DFT results

crystal	case	method	remark	result
In-Ga-Zn oxide (amorphous, 10:1:1 metal atomic ratio)	O atom (neighbours In at 2.08 Å (which has 5 O), In at 2.20 Å (5 O), In at 2.27 Å (6 O)), quenched structure 1, no defects, broadening of 1 eV, energy axis shifted so the ZnO peak matches experiment	r2SCAN with half a core hole	not checked against measurements; a learned potential made the glass	maximum cross-section σ_max of the 1st of 4 O K-edge absorption peaks 1.24 Mb; O K-edge XAS peak cross-section (peak 2 of 4) 0.83 Mb; σ_abs at the 3rd of 4 O K-edge peaks 0.49 Mb; O K-edge XAS intensity at the top of peak 4 of 4 (as a cross section) 0.42 Mb
amorphous InGaZnO₄ with a low mass density of 4.75 g cm⁻³	O atom (neighbours Ga at 1.84 Å (which has 4 O), Zn at 1.94 Å (4 O), In at 2.14 Å (5 O)), quenched structure 1, no defects, broadening of 1 eV, energy axis shifted so the ZnO peak matches experiment	LAK with a full core hole on r2SCAN geometries	not checked against measurements; a learned potential made the glass	maximum cross-section σ_max of the 1st of 4 O K-edge absorption peaks 0.91 Mb; O K-edge XAS peak cross-section (peak 2 of 4) 0.85 Mb; σ_abs at the 3rd of 4 O K-edge peaks 0.42 Mb; O K-edge XAS intensity at the top of peak 4 of 4 (as a cross section) 0.50 Mb
In-Ga-Zn oxide (amorphous, 1:1:4 metal atomic ratio)	O atom (neighbours Zn at 1.95 Å (which has 4 O), In at 2.09 Å (5 O), In at 2.15 Å (6 O), Zn at 2.31 Å (5 O)), quenched structure 1, no defects, broadening of 1 eV, energy axis shifted so the ZnO peak matches experiment	LAK with a full core hole on r2SCAN geometries	not checked against measurements; a learned potential made the glass	maximum cross-section σ_max of the 1st of 4 O K-edge absorption peaks 0.94 Mb; O K-edge XAS peak cross-section (peak 2 of 4) 0.92 Mb; σ_abs at the 3rd of 4 O K-edge peaks 0.35 Mb; O K-edge XAS intensity at the top of peak 4 of 4 (as a cross section) 0.39 Mb
In-Ga-Zn oxide (amorphous, 1:3:2 metal atomic ratio)	O atom (neighbours Ga at 1.96 Å (which has 5 O), Zn at 1.97 Å (4 O), Zn at 1.98 Å (5 O), Zn at 2.06 Å (4 O); 3.55 Å from the defect) at an O vacancy (charge 0; the missing O was bonded to 1 In, 1 Ga and 2 Zn; nearest metals Ga at 1.4 Å, Zn at 1.4 Å, In at 2.5 Å, Zn at 2.7 Å and Zn at 3.4 Å), broadening of 1 eV, energy axis shifted so the ZnO peak matches experiment	r2SCAN with a full core hole	not checked against measurements; a learned potential made the glass	maximum cross-section σ_max of the 1st of 2 O K-edge absorption peaks 1.02 Mb; O K-edge XAS peak cross-section (peak 2 of 2) 0.81 Mb
amorphous In-Ga-Zn oxide (In:Ga:Zn = 2:1:1)	O atom (neighbours Zn at 1.86 Å (which has 3 O), In at 2.19 Å (5 O), In at 2.28 Å (5 O), In at 2.47 Å (6 O); 3.86 Å from the defect) at an O vacancy (charge 0; the missing O was bonded to 3 In and 1 Ga; nearest metals In at 1.5 Å, In at 1.9 Å, Ga at 2.4 Å, In at 2.8 Å and Zn at 3.2 Å), 1 eV broadening, energy scale calibrated to ZnO's measured peak	LAK with a full core hole on r2SCAN geometries	not checked against measurements; a learned potential made the glass; includes a lasting rearrangement of the glass	maximum cross-section σ_max of the 1st of 3 O K-edge absorption peaks 1.18 Mb; O K-edge XAS peak cross-section (peak 2 of 3) 0.68 Mb; σ_abs at the 3rd of 3 O K-edge peaks 0.39 Mb
In-Ga-Zn oxide (amorphous, 1:3:6 metal atomic ratio)	O atom (neighbours Ga at 1.84 Å (which has 4 O), Zn at 2.00 Å (4 O), Zn at 2.03 Å (4 O), Zn at 2.04 Å (5 O)), quenched structure 1, no defects, broadening of 1 eV, energy axis shifted so the ZnO peak matches experiment	r2SCAN with a full core hole	not checked against measurements; a learned potential made the glass	peak photoabsorption cross section in the single-peaked O K-edge spectrum 1.31 Mb
a-Ga₂O₃	O atom (neighbours Ga at 1.84 Å (which has 4 O), Ga at 1.84 Å (4 O), Ga at 2.00 Å (5 O)), quenched structure 4, no defects, broadening of 1 eV, energy axis shifted so the ZnO peak matches experiment	r2SCAN with a full core hole	not checked against measurements; a learned potential made the glass	maximum cross-section σ_max of the 1st of 2 O K-edge absorption peaks 1.04 Mb; O K-edge XAS peak cross-section (peak 2 of 2) 0.89 Mb
amorphous In-Ga mixed oxide with a molar In-to-Ga ratio of 3:1	O atom (of a hydroxyl; neighbours Ga at 1.91 Å (which has 4 O), In at 2.22 Å (6 O), In at 2.27 Å (6 O); H at 0.994 Å; 0.99 Å from the defect) at interstitial H (charge +1; as a hydroxyl; nearest metals Ga at 2.3 Å, In at 2.6 Å, In at 2.8 Å, In at 3.0 Å and In at 3.0 Å), broadening of 1 eV, energy axis shifted so the ZnO peak matches experiment	LAK with a full core hole on r2SCAN geometries	not checked against measurements; a learned potential made the glass	maximum cross-section σ_max of the 1st of 2 O K-edge absorption peaks 1.11 Mb; O K-edge XAS peak cross-section (peak 2 of 2) 1.52 Mb
In-Ga-Zn oxide (amorphous, 3:1:2 metal atomic ratio)	O atom (neighbours In at 2.08 Å (which has 6 O), In at 2.08 Å (5 O), In at 2.21 Å (6 O)), quench 3, defect-free, rearranged to lower energy, 1 eV broadening, energies calibrated to expt. ZnO peak	r2SCAN with half a core hole	not checked against measurements; a learned potential made the glass	maximum cross-section σ_max of the 1st of 4 O K-edge absorption peaks 0.91 Mb; O K-edge XAS peak cross-section (peak 2 of 4) 0.80 Mb; σ_abs at the 3rd of 4 O K-edge peaks 0.78 Mb; O K-edge XAS intensity at the top of peak 4 of 4 (as a cross section) 0.79 Mb
In-Ga-Zn oxide (amorphous, 1:2:1 metal atomic ratio)	O atom (neighbours Ga at 1.85 Å (which has 4 O), Ga at 1.96 Å (5 O), Zn at 2.08 Å (5 O), In at 2.19 Å (5 O)), quenched structure 2, no defects, broadening of 1 eV, energy axis shifted so the ZnO peak matches experiment	LAK with a full core hole on r2SCAN geometries	not checked against measurements; a learned potential made the glass	maximum cross-section σ_max of the 1st of 3 O K-edge absorption peaks 1.11 Mb; O K-edge XAS peak cross-section (peak 2 of 3) 0.78 Mb; σ_abs at the 3rd of 3 O K-edge peaks 0.69 Mb
In-Ga-Zn oxide (amorphous, 2:1:2 metal atomic ratio)	O atom (of a hydroxyl; neighbours Zn at 1.93 Å (which has 4 O), Zn at 2.07 Å (4 O), In at 2.43 Å (5 O); H at 0.979 Å; 0.98 Å from the defect) at interstitial H (charge +1; as a hydroxyl; nearest metals Zn at 2.4 Å, Zn at 2.5 Å, In at 2.8 Å, Ga at 3.0 Å and In at 3.1 Å), broadening of 1 eV, energy axis shifted so the ZnO peak matches experiment	r2SCAN with half a core hole	not checked against measurements; a learned potential made the glass	maximum cross-section σ_max of the 1st of 2 O K-edge absorption peaks 1.19 Mb; O K-edge XAS peak cross-section (peak 2 of 2) 1.54 Mb
amorphous In-Ga mixed oxide with a molar In-to-Ga ratio of 1:1	O atom (neighbours Ga at 1.87 Å (which has 4 O), In at 2.15 Å (6 O), In at 2.19 Å (6 O); 3.26 Å from the defect) at an O vacancy (charge +2; the missing O was bonded to 1 In and 2 Ga; nearest metals Ga at 1.8 Å, In at 2.3 Å, Ga at 2.7 Å, Ga at 2.8 Å and In at 3.2 Å), broadening of 1 eV, energy axis shifted so the ZnO peak matches experiment	LAK with a full core hole on r2SCAN geometries	not checked against measurements; a learned potential made the glass; includes a lasting rearrangement of the glass	maximum cross-section σ_max of the 1st of 3 O K-edge absorption peaks 0.86 Mb; O K-edge XAS peak cross-section (peak 2 of 3) 0.83 Mb; σ_abs at the 3rd of 3 O K-edge peaks 0.44 Mb
amorphous In-Zn oxide (In:Zn = 1:1)	O atom (neighbours In at 2.07 Å (which has 5 O), In at 2.09 Å (5 O), Zn at 2.27 Å (5 O)), defect-free, quenched sample 3, 1 eV broadening, energy scale calibrated to ZnO's measured peak	LAK with a full core hole on r2SCAN geometries	not checked against measurements; a learned potential made the glass	maximum cross-section σ_max of the 1st of 4 O K-edge absorption peaks 0.81 Mb; O K-edge XAS peak cross-section (peak 2 of 4) 0.72 Mb; σ_abs at the 3rd of 4 O K-edge peaks 0.55 Mb; O K-edge XAS intensity at the top of peak 4 of 4 (as a cross section) 0.46 Mb
In-Ga-Zn oxide (amorphous, 3:1:1 metal atomic ratio)	O atom (neighbours Zn at 1.96 Å (which has 4 O), Zn at 2.01 Å (4 O), Zn at 2.03 Å (4 O), Zn at 2.05 Å (4 O)), quenched structure 4, no defects, broadening of 1 eV, energy axis shifted so the ZnO peak matches experiment	r2SCAN with half a core hole	not checked against measurements; a learned potential made the glass	maximum cross-section σ_max of the 1st of 2 O K-edge absorption peaks 1.49 Mb; O K-edge XAS peak cross-section (peak 2 of 2) 0.49 Mb
amorphous In-Ga-Zn oxide (In:Ga:Zn = 5:1:6)	O atom (neighbours Zn at 1.98 Å (which has 4 O), In at 2.10 Å (6 O), In at 2.15 Å (6 O), In at 2.28 Å (6 O)), defect-free, quenched sample 3, 1 eV broadening, energy scale calibrated to ZnO's measured peak	LAK with a full core hole on r2SCAN geometries	not checked against measurements; a learned potential made the glass	maximum cross-section σ_max of the 1st of 4 O K-edge absorption peaks 0.84 Mb; O K-edge XAS peak cross-section (peak 2 of 4) 0.76 Mb; σ_abs at the 3rd of 4 O K-edge peaks 0.70 Mb; O K-edge XAS intensity at the top of peak 4 of 4 (as a cross section) 0.31 Mb
In-Ga-Zn oxide (amorphous, 5:1:3 metal atomic ratio)	O atom (neighbours Ga at 1.82 Å (which has 4 O), In at 2.08 Å (5 O), In at 2.18 Å (6 O)), quenched structure 3, no defects, broadening of 1 eV, energy axis shifted so the ZnO peak matches experiment	r2SCAN with half a core hole	not checked against measurements; a learned potential made the glass	maximum cross-section σ_max of the 1st of 5 O K-edge absorption peaks 1.01 Mb; O K-edge XAS peak cross-section (peak 2 of 5) 0.77 Mb; σ_abs at the 3rd of 5 O K-edge peaks 0.77 Mb; O K-edge XAS intensity at the top of peak 4 of 5 (as a cross section) 0.71 Mb; O K-edge XAS intensity at the top of peak 5 of 5 (as a cross section) 0.59 Mb